With a constant relaxation time in r2SCAN with spin-orbit coupling, we obtain for Ru2TiGe [Fm-3m] (temperature: 900) an intrinsic (undoped) thermoelectric power at 900 K of 73 μV K⁻¹.